Computed values

crystal  symmetry  system  method  remark  result
monoclinic AlZn  Cm  -  WC  -  mean density of states in a window of roughly ±0.2 eV centred on EF 0.314 states/eV per atom
tetragonal LaAgAlSi₂  I4mm  -  rVV10  -  mean density of states in a window of roughly ±0.2 eV centred on EF 0.284 states/eV per atom
cubic Ti₃In  Pm3̄n  -  r2SCAN meta-GGA  -  mean density of states in a window of roughly ±0.2 eV centred on EF 1.242 states/eV per atom
NbAl3  P4/mmm  -  DFT (PBEsol)  -  mean density of states in a window of roughly ±0.2 eV centred on EF 0.437 states/eV per atom; average electron speed at the Fermi level 5.861 10⁵ m/s
tetragonal Cu₄Si  I4/m  +1.5% strain applied along the [001] axis  HSE06 hybrid DFT  -  mean density of states in a window of roughly ±0.2 eV centred on EF 0.189 states/eV per atom; elastic strain energy 1.017 meV per atom; axial stress under uniaxial loading (tensile positive) 1.851 GPa
rhombohedral SnGe  R3̄m  pressurized to 0.5 GPa  r2SCAN meta-GGA  -  mean density of states in a window of roughly ±0.2 eV centred on EF 0.136 states/eV per atom
rhombohedral Hf₂CS  R3̄m  -  PBEsol+SOC  -  mean density of states in a window of roughly ±0.2 eV centred on EF 0.319 states/eV per atom; average electron speed at the Fermi level 4.063 10⁵ m/s
cubic MgHfAg₂  Fm3̄m  -  SCAN+rVV10  -  mean density of states in a window of roughly ±0.2 eV centred on EF 0.441 states/eV per atom; average electron speed at the Fermi level 6.077 10⁵ m/s
rhombohedral CoNiGeSi₃  R3m  -0.8% strain applied along the [0001] axis  revTPSS  -  mean density of states in a window of roughly ±0.2 eV centred on EF 0.204 states/eV per atom
orthorhombic NbZr₂TiN₄  Pmm2  -  MS2  -  mean density of states in a window of roughly ±0.2 eV centred on EF 0.400 states/eV per atom
trigonal InMnVCl₆  P312  -  LDA+U  -  mean density of states in a window of roughly ±0.2 eV centred on EF 0.446 states/eV per atom; spin polarisation near the Fermi level 99.85 %; max. atomic spin moment ms 4.517 μ_B
SrAl2PtPb  I4mm  -  r2SCAN meta-GGA  -  mean density of states in a window of roughly ±0.2 eV centred on EF 0.312 states/eV per atom
hexagonal Sc₂SbTe  P6̄m2  -  DFT-LDA  -  mean density of states in a window of roughly ±0.2 eV centred on EF 0.490 states/eV per atom; average electron speed at the Fermi level 4.356 10⁵ m/s
tetragonal Ti₂Rh  I4/mmm  -3.6% biaxial strain in (001), no Poisson relaxation  LAK  doubtful: the average over energy may be far from the value at the Fermi level itself, and can even change the other way  mean density of states in a window of roughly ±0.2 eV centred on EF 0.391 states/eV per atom
rhombohedral Sc₄Au₃In  R3̄m  pressurized to 3 GPa  DFT (PBEsol)  -  mean density of states in a window of roughly ±0.2 eV centred on EF 0.802 states/eV per atom
rhombohedral PbCrF₆  R3̄  -  MGGAC  -  mean density of states in a window of roughly ±0.2 eV centred on EF 0.493 states/eV per atom; spin polarisation near the Fermi level 100 %; max. atomic spin moment ms 2.132 μ_B
L12 AuNi₃  -  lattice parameters set to AuCu₃ values  DFT (PBEsol)  -  mean density of states in a window of roughly ±0.2 eV centred on EF 1.770 states/eV per atom; average electron speed at the Fermi level 1.853 10⁵ m/s; spin polarisation near the Fermi level -79.02 %; max. atomic spin moment ms 0.503 μ_B
Ti2Ag  I4/mmm  +1% uniaxial strain along [100]  DFT (PBEsol)  -  mean density of states in a window of roughly ±0.2 eV centred on EF 0.679 states/eV per atom; average electron speed at the Fermi level 3.328 10⁵ m/s; elastic strain energy 0.180 meV per atom; axial stress under uniaxial loading (tensile positive) 0.885 GPa
rhombohedral SrPtAl₂  R3̄m  -  HSE06 hybrid DFT  -  mean density of states in a window of roughly ±0.2 eV centred on EF 0.586 states/eV per atom; average electron speed at the Fermi level 4.475 10⁵ m/s
monoclinic InGa₂AlN₂Sb₂  Pm  -  DFT (PBEsol)  -  mean density of states in a window of roughly ±0.2 eV centred on EF 0.301 states/eV per atom
cubic CaAg₂La  Fm3̄m  lattice parameters set to CaMg₂La values  vdW-DF-cx  -  mean density of states in a window of roughly ±0.2 eV centred on EF 0.877 states/eV per atom; average electron speed at the Fermi level 3.984 10⁵ m/s
orthorhombic WAlO₄  Cmmm  +2% biaxial strain in (001), no Poisson relaxation  r2SCAN meta-GGA  -  mean density of states in a window of roughly ±0.2 eV centred on EF 0.177 states/eV per atom; elastic strain energy 14.93 meV per atom; mean in-plane stress σ∥ (positive = tensile) 11.47 GPa
hexagonal InPd  P6₃/mmc  lattice parameters set to InCu values  r²SCAN+rVV10  -  mean density of states in a window of roughly ±0.2 eV centred on EF 0.336 states/eV per atom; average electron speed at the Fermi level 9.623 10⁵ m/s
tetragonal Ag₂ZnGeTe₄  I4̄2m  -  PBEsol+D3(BJ)  -  mean density of states in a window of roughly ±0.2 eV centred on EF 0.126 states/eV per atom